Simulation summary

| formula | symmetry | case | functional | remark | result |
|---|---|---|---|---|---|
| Ta3NbMo2 | I4/mmm | +1% biaxial strain in the (001) plane | SG4 | - | average volume per atom 17 Å^3/atom |
| Hf9Ta2NbO3 | P-3m1 | - | PET-OMat-S (machine-learned potential) | - | average volume per atom 18 Å^3/atom |
| monoclinic C$_2$H$_6$Hg | P2$_1$/c, monoclinic | +2.25% shear strain between [001] and [010] | r2SCAN+D3(BJ) | doubtful | directional harmonic mean hole mass ⟨1/m$_h$*⟩⁻¹ 1.361 m_e |
| rhombohedral ScGeSbSe$_4$ | R3m, rhombohedral | -0.8% biaxial strain in the (0001) plane | r2SCAN+rVV10 | - | a-axis lattice constant 3.870 Å; c 40.33 Å; calculated density 5.289 g/cc; mean NN distance 2.680 Å; min. Sb–1NN distance 2.735 Å; longest Sb–neighbour distance in the first coordination sphere 3.055 Å |